| compound | system | theory | remark | initial-state O 1s core-level binding energy shift relative to the O average in the defect-free film [eV] | O 1s BE shift (initial state only, same atom, defective minus pristine) [eV] |
|---|---|---|---|---|---|
| InGaZnO4 in a low-density amorphous state at 5.24 g/cm³ | O atom (bonded to 1 In and 2 Ga; 2.86 Å from the defect) at interstitial H (charge -1; as H on metal; nearest metals Zn at 1.6 Å, Zn at 1.7 Å, Ga at 3.0 Å, In at 3.1 Å and Zn at 3.1 Å) | r2SCAN | not checked against measurements; a learned potential made the glass; usually not the lowest form at this charge; includes a lasting rearrangement of the glass; without the cell's charged background, about 0.2 eV higher per unit of positive charge; with the core hole its sign may differ | -0.47 | 0.11 |